AlMnSi [P4/nmm, tetragonal]
functional: r2SCAN
density: 5.11 g/cm^3
E_hull (compound itself excluded from the hull): -53 meV/atom
atomisation energy per atom: 4.15 eV/atom

CaLiBO3 [P-6c2, hexagonal]
functional: r2SCAN
net magnetic moment μ: 0.0 μB/atom

TaBaLiO4 [I-4, tetragonal]
functional: HSE06
calculated E_gap: 6.3 eV

Hg2AgAsS4 [Cm, monoclinic]
functional: r²SCAN+rVV10
calculated E_gap: 1.4 eV

Sc2BaS4 [R-3m, rhombohedral]
functional: PBE
density: 3.23 g/cm^3
E_hull (compound itself excluded from the hull): 13 meV/atom
atomisation energy per atom: 5.21 eV/atom

CuRbS [P63/mmc, hexagonal], gap: HSE06, wavelength: 589, thickness: 500
functional: an independent-particle absorption spectrum (r²SCAN+rVV10, shifted to HSE06's gap)
calculated optical absorption edge minus bandgap: 0.01 eV
polarization anisotropy of the absorption onset: 2.12 eV
abs. coeff. (589 nm): 4.00 per μm
theoretical maximum solar cell efficiency for a film 500 nm thick: 29.8 %

Pb4O3Br2 [P42/mcm, tetragonal]
functional: PBE
density: 7.70 g/cm^3
E_hull (compound itself excluded from the hull): 55 meV/atom
atomisation energy per atom: 3.71 eV/atom

Rb2LiLaBr6 [Fm-3m]
functional: r²SCAN+rVV10
enthalpy of formation: -2.0 eV/atom

Cr2BaRb2O8 [R-3m, rhombohedral]
functional: r²SCAN+rVV10
density: 4.27 g/cm^3
E_hull (compound itself excluded from the hull): -17 meV/atom
atomisation energy per atom: 5.04 eV/atom

VReO4 [C2/m]
functional: r2SCAN
highest magnetic moment on any atom: 1.24 μB
Fermi-level spin polarization magnitude: 0.0 %

Mn3Y2P2O2 [Cmcm, orthorhombic]
functional: r²SCAN+rVV10
highest magnetic moment on any atom: 3.57 μB
Js: 0.01 T
Fermi-level spin polarization magnitude: 66 %

La2Sb3 [I-43d, cubic]
functional: PBE
mean atomic volume: 34 Å^3/atom

Ti2La3N5I2 [I4/mmm, tetragonal]
functional: the Bethe-Salpeter equation (on r²SCAN's bands)
energy of the first bright exciton relative to the lowest singlet exciton: 0.000 meV
energy spacing from the lowest singlet exciton (S1) to the first nondark one: 0.000 meV

Rh3MnY2 [R-3m, rhombohedral]
functional: PBE
mean atomic volume: 18 Å^3/atom

β-Cr2N
functional: PBE
highest magnetic moment on any atom: 0.91 μB
Js: 0.00 T
Fermi-level spin polarization magnitude: 0.0 %
min(E_non-FM) − EFM: -6 meV per magnetic atom

tau-Al3Co20B6
functional: r2SCAN
mean atomic volume: 10 Å^3/atom